Computed values

Task: estimate the hybrid DFT (HSE06) result for As on Ga's site next to Ga on As's site in zinc-blende GaAs [F-43m] (charge +1, spin 1/2, about Cs symmetry, nucleus: As with 4 Ga at 2.45 to 2.46 Å, 8.0 Å from the atom with the most spin, mean of 2 alike) (remark: probably depends on the cell's size; sensitive to the k-mesh; the isotropic part lacks core polarization; in a test radical the isotropic part was over 25% off the all-electron value).
Answer: Fermi contact hyperfine constant of ⁷⁵As 8.47 MHz and b(⁷⁵As) (anisotropic hf term, A∥ = a + 2b) 8.94 MHz